compound  space group  case  theory  remark  result
alpha-CdP<sub>2</sub>  -  substitutional lithium impurity at the cadmium site, 1 out of 8  DFT (PBEsol)  doubtful  net spin magnetic moment per cell 0.178 μB; maximum atom-resolved spin moment 0.011 μB
CuAuF<sub>5</sub>  C2/c  substitutional chlorine impurity at the fluorine site (next to 1 Au), 1 out of 20  r2SCAN+rVV10  -  net spin magnetic moment per cell 4 μB; maximum atom-resolved spin moment 0.775 μB
RbNaO  P4/nmm  neutral missing rubidium atom, 24-atom host supercell  r2SCAN meta-GGA  -  net spin magnetic moment per cell 1 μB; maximum atom-resolved spin moment 0.155 μB
Mg<sub>3</sub>Ga<sub>2</sub>Si<sub>3</sub>N<sub>8</sub>  P-4  neutral missing gallium atom (site 1 of 2), 32-atom host supercell  DFT (PBEsol)  -  net spin magnetic moment per cell 3 μB; maximum atom-resolved spin moment 0.460 μB
Hg<sub>3</sub>ZnSeTe<sub>3</sub>  R3m  substitutional antimony impurity at the tellurium site (next to 4 Hg), 1 out of 12  revPBE0  doubtful  net spin magnetic moment per cell 0.001 μB; maximum atom-resolved spin moment 0.001 μB
CaGa4O7  C2/c  P substituting for O (site 1 of 4), 1 in 14  r2SCAN meta-GGA  doubtful: the k-mesh, or the interpolation on it, may be too coarse  net spin magnetic moment per cell 0.500 μB; maximum atom-resolved spin moment 0.199 μB
KTaO3  Pm-3m  Ag substituting for Ta, 12.5% Ag  mTASK  doubtful: the moment doesn't fit the electron count, so bands are partly filled on this k-mesh  net spin magnetic moment per cell 0.592 μB; maximum atom-resolved spin moment 0.034 μB
MgNi<sub>2</sub>IrO<sub>6</sub>  R3  substitutional cobalt impurity at the nickel site (site 1 of 2), 1 out of 8  r2SCAN meta-GGA  doubtful  net spin magnetic moment per cell 3 μB; maximum atom-resolved spin moment 1.369 μB
In<sub>5</sub>GaTeSe<sub>5</sub>  P3m1  substitutional germanium impurity at the gallium site, 1 out of 4  HSE06+D3(BJ)  doubtful  net spin magnetic moment per cell 0.500 μB; maximum atom-resolved spin moment 0.092 μB
Sb<sub>2</sub>Se<sub>2</sub>Te  R3m  substitutional iron impurity at the antimony site (next to 3 Se and 3 Te), 1 out of 14  rVV10  -  net spin magnetic moment per cell 5 μB; maximum atom-resolved spin moment 3.463 μB
α-Zn<sub>3</sub>V<sub>2</sub>O<sub>8</sub>  -  substitutional rhenium impurity at the vanadium site, 1 out of 4  r2SCAN meta-GGA  -  net spin magnetic moment per cell 2 μB
NiRhF<sub>6</sub>  P312  neutral missing fluorine atom, 24-atom host supercell  LDA+U  -  net spin magnetic moment per cell 7.991 μB; maximum atom-resolved spin moment 1.743 μB
Cr<sub>3</sub>Mn<sub>3</sub>O<sub>8</sub>  C2/m  neutral missing chromium atom (site 2 of 2), 28-atom host supercell  r2SCAN+rVV10  not the ground state  net spin magnetic moment per cell 40 μB; maximum atom-resolved spin moment 4.068 μB
2H-NbS<sub>2</sub>  P6<sub>3</sub>/mmc  substitutional gadolinium impurity at the niobium site, 1 out of 8  MS-B86bl  doubtful  net spin magnetic moment per cell 4.351 μB
RbKAg2Te2  P-3m1  Co substituting for Ag, 1 in 8  DFT (PBEsol)  -  net spin magnetic moment per cell 2 μB; maximum atom-resolved spin moment 1.705 μB
Bi6TeO12  R-3  P substituting for O (next to 1 Te), 1 in 24  DFT (PBEsol)  -  net spin magnetic moment per cell 1 μB; maximum atom-resolved spin moment 0.381 μB
Al<sub>2</sub>O<sub>3</sub>  Pm  neutral missing aluminum atom (site 5 of 6), 30-atom host supercell  r2SCAN meta-GGA  -  net spin magnetic moment per cell 3 μB; maximum atom-resolved spin moment 0.642 μB
SrCa<sub>2</sub>Te<sub>3</sub>  P-3m1  substitutional phosphorus impurity at the tellurium site (next to 6 Ca), 16.7% P-doped  SCAN  -  net spin magnetic moment per cell 1 μB
KNbO3  Amm2  C substituting for O (6-fold site), 1 in 18  BLYP  -  net spin magnetic moment per cell 2 μB
Ba<sub>2</sub>SiSSe<sub>3</sub>  P2<sub>1</sub>/m  substitutional phosphorus impurity at the selenium site (site 1 of 2), 16.7% P-doped  HLE17  -  net spin magnetic moment per cell 1 μB; maximum atom-resolved spin moment 0.410 μB
InMn<sub>2</sub>GaO<sub>6</sub>  R3  neutral missing indium atom, 40-atom host supercell  WC  -  net spin magnetic moment per cell 29 μB; maximum atom-resolved spin moment 3.684 μB
PbZr3O7  P21/m  P substituting for O (site 6 of 7), 1 in 28  r2SCAN+rVV10  -  net spin magnetic moment per cell 1 μB; maximum atom-resolved spin moment 0.425 μB
CaPtF<sub>6</sub>  R-3  substitutional antimony impurity at the platinum site, 1 out of 4  DFT-LDA  -  net spin magnetic moment per cell 0.975 μB; maximum atom-resolved spin moment 0.273 μB
LiVF<sub>6</sub>  C2/m  substitutional oxygen impurity at the fluorine site (site 2 of 2), 2.78% O-doped  AM05  -  net spin magnetic moment per cell 1 μB; maximum atom-resolved spin moment 0.866 μB
KH<sub>4</sub>MnO<sub>2</sub>Cl<sub>3</sub>  P-1  neutral helium interstitial, 44-atom host supercell  r2SCAN+rVV10  -  net spin magnetic moment per cell 20 μB; maximum atom-resolved spin moment 4.400 μB
In<sub>8</sub>Te<sub>2</sub>Se<sub>3</sub>S<sub>3</sub>  -  neutral indium-on-selenium antisite (site 2 of 3) in a sheet, 32-atom host supercell  DFT (PBEsol)  doubtful  net spin magnetic moment per cell 0.329 μB; maximum atom-resolved spin moment 0.026 μB
CaWO<sub>4</sub>  I4<sub>1</sub>/a  substitutional rhodium impurity at the tungsten site, 25% Rh-doped  rVV10  -  net spin magnetic moment per cell 1.001 μB; maximum atom-resolved spin moment 0.408 μB
ReSSe  I-4m2  substitutional nitrogen impurity at the sulfur site, 1 out of 8  HSE06 hybrid DFT  doubtful  net spin magnetic moment per cell 0.000 μB; maximum atom-resolved spin moment 0.000 μB
NaLa<sub>2</sub>TaO<sub>6</sub>  R3  neutral sodium-on-lanthanum antisite (site 1 of 2), 30-atom host supercell  B3PW91  -  net spin magnetic moment per cell 2 μB
FrAg<sub>3</sub>S<sub>2</sub>  P-3m1  neutral silver interstitial, 36-atom host supercell  r2SCAN+D4  doubtful: the moment doesn't fit the electron count, so bands are partly filled on this k-mesh  net spin magnetic moment per cell 0.744 μB; maximum atom-resolved spin moment 0.163 μB
Cs<sub>2</sub>RbFeF<sub>6</sub>  Fm-3m  neutral missing fluorine atom, 30-atom host supercell  r2SCAN meta-GGA  -  net spin magnetic moment per cell 14 μB
Sc<sub>2</sub>GaAl<sub>3</sub>N<sub>6</sub>  P3m1  neutral missing scandium atom (site 1 of 2), 48-atom host supercell  optB86b-vdW  doubtful: the moment doesn't fit the electron count, so bands are partly filled on this k-mesh  net spin magnetic moment per cell 1.192 μB; maximum atom-resolved spin moment 0.124 μB